Sr4GaBi (No. 15) by DFT-r2SCAN → a-axis length 10.46 Å, unit-cell edge length b 14.91 Å, c-axis length 7.399 Å, density ρ 4.298 g/cm^3, mean nearest-neighbor separation 3.333 Å, lattice angle β of the conventional cell 122.6 degrees
Li4CuCl5 (R3m), Hg substituting for Li (site 3 of 4), 1 in 16 by DFT-r2SCAN → a-axis length 3.876 Å, c-axis length 47.79 Å, doped-site bond distance d_avg, averaged over the 4 nearest neighbours 2.774 Å, relative change in volume per atom 2.675 %
SnGe5C2 (No. 8), N substituting for C (next to 2 Ge and 2 Sn), 1/8 substitution by DFT-r2SCAN → a-axis length 11.99 Å, unit-cell edge length b 3.748 Å, c-axis length 6.484 Å, doped-site bond distance d_avg, averaged over the 4 nearest neighbours 2.143 Å, relative change in volume per atom 0.207 %
Ta3Nb4C3N4 (No. 156), S substituting for N (site 3 of 4), S doping level: 25% by DFT-r2SCAN → a-axis length 3.029 Å, c-axis length 20.70 Å, doped-site bond distance d_avg, averaged over the 6 nearest neighbours 2.494 Å, relative change in volume per atom 5.776 %
MgSc2N (No. 194) by DFT-r2SCAN → a-axis length 3.231 Å, c-axis length 15.79 Å, density ρ 2.983 g/cm^3, mean nearest-neighbor separation 2.474 Å, shortest nearest-neighbor distance 2.222 Å
Nb3V2N5 (No. 187), As substituting for N (next to 3 Nb and 3 V), 1/20 substitution by DFT-r2SCAN → a-axis length 2.910 Å, c-axis length 14.06 Å, doped-site bond distance d_avg, averaged over the 6 nearest neighbours 2.335 Å, relative change in volume per atom 3.395 %
Zn3Se2Te (Cc), As substituting for Te, 25% As by DFT-r2SCAN → a-axis length 7.074 Å, unit-cell edge length b 12.26 Å, c-axis length 7.059 Å, doped-site bond distance d_avg, averaged over the 4 nearest neighbours 2.409 Å, relative change in volume per atom -2.145 %
MgAl2O4 (No. 63), Pd substituting for Al, 1/12 substitution by DFT-HSE06 → a-axis length 2.801 Å, unit-cell edge length b 9.236 Å, c-axis length 9.377 Å, doped-site bond distance d_avg, averaged over the 6 nearest neighbours 2.050 Å, relative change in volume per atom 2.106 %
Ag6Cu (No. 139) by DFT-r2SCAN → a-axis length 2.893 Å, c-axis length 27.52 Å
NbW4CN4 (No. 156), P substituting for N (site 3 of 4), P doping level: 25% by DFT-r2SCAN → a-axis length 2.944 Å, c-axis length 14.94 Å, doped-site bond distance d_avg, averaged over the 6 nearest neighbours 2.471 Å, relative change in volume per atom 7.955 %
TaMnPd6 (No. 123) by DFT-PBEsol → a-axis length 3.890 Å, c-axis length 7.760 Å
ScAlO3 perovskite (No. 62), Er substituting for Sc, 1/8 substitution by DFT-PBEsol → a-axis length 5.239 Å, unit-cell edge length b 7.224 Å, c-axis length 4.948 Å, doped-site bond distance d_avg, averaged over the 8 nearest neighbours 2.337 Å, relative change in volume per atom 1.186 %